DFT results

niobium monoselenide (NbSe) (space group Cmcm), with the lattice vectors of VSe by SCAN => average DOS within approximately ±0.4 eV of the Fermi level 1.005 states/eV per atom
Co4Cu3 (space group I4/mmm) by GGA-PBEsol => B0 197 GPa
TaCo2 (space group C2/m) by WC => average DOS within approximately ±0.2 eV of the Fermi level 0.835 states/eV per atom, spin polarisation near the Fermi level -14.38 %, largest local spin magnetic moment μ_spin 0.254 Bohr magnetons
AgMnS2 (space group P63/mmc) by rMS-RPBEl => total magnetic moment per atom 0.50 μB/atom
Pd6CoAl2 (space group Fmmm), (001)-plane biaxial strain: -2% by r²SCAN => computed E_gap 0.00 eV
C2H4N2S2 (space group P21/c), at 2 GPa by r2SCAN+D4 (remark: doubtful) => reciprocal of the direction-averaged inverse hole effective mass 2.467 m0
ZrCo6P4 (space group P-6m2) by SevenNet-0 (machine-learned potential) => C44 69.21 GPa, Poisson's ratio (Hill) 0.357, longitudinal wave speed cL in a polycrystal 6.082 km/s, speed of sound (shear waves, polycrystal) 2.869 km/s, Debye temperature from elastic constants 425.9 K
CaBNO5 (space group P3121) by SevenNet-l3i5 (machine-learned potential) => average volume per atom 10.0 A^3/atom
VNi2Ge (space group P21/m) by SevenNet-l3i5 (machine-learned potential) => average volume per atom 12.3 A^3/atom
tellurium disulfide (TeS2) (space group P-3m1) by LDA => computed E_gap 0.32 eV
Mo2IrAg2Pt3 (space group Pmm2) by PET-OMat-S (machine-learned potential) => lowest zone-centre optic mode frequency (negative when imaginary) 43.53 cm⁻¹
vanadium digermanide (VGe2) (space group Fddd) by GGA-PBEsol => average volume per atom 15.4 A^3/atom
CaCrMnP2 (space group I-4m2) by PBEsol+DMFT => largest lasting magnetic moment of any d shell in the paramagnetic regime 1.589 Bohr magnetons, maximum equal-time d-shell moment 2.389 Bohr magnetons
YCo2In (space group Pmma) by r²SCAN => unit cell dimension a 4.979 Å, b lattice parameter 4.009 Å, lattice parameter c 7.276 Å, crystal density 7.355 g cm⁻³, mean distance to the closest neighbouring atom 2.597 Å
Ca6HfS8 (space group Fm-3m), ε_[111] = +3%, uniaxial by r²SCAN => computed E_gap 2.64 eV
HfVF6 (space group I4/mmm) by r2SCANh => total magnetic moment per atom 0.00 μB/atom
Ca3Zn3Cd (space group Imm2) by HSE => computed E_gap 0.00 eV
InBAsSb (space group P4/mmm) by r²SCAN => average volume per atom 20.7 A^3/atom
V5InC2 (space group Immm) by GGA-PBEsol => average volume per atom 11.8 A^3/atom
BaRhIrSn2 (space group I-4m2) by PET-OMAD-S (machine-learned potential) => average volume per atom 23.3 A^3/atom
PdTiNi2Ge2 (space group P-6m2) by r²SCAN => average DOS within approximately ±0.2 eV of the Fermi level 0.695 states/eV per atom
LaPd4Ag (space group F-43m) by HSE (remark: without LO-TO splitting) => highest Γ-point phonon frequency 262 cm⁻¹
ZnMoN2 (space group P63mc) by r²SCAN => unit cell dimension a 2.919 Å, lattice parameter c 11.43 Å, crystal density 7.452 g cm⁻³, mean distance to the closest neighbouring atom 1.990 Å
SrCaY4O8 (space group Amm2), (001)-plane biaxial strain: -1.2% by r²SCAN => average volume per atom 14.3 A^3/atom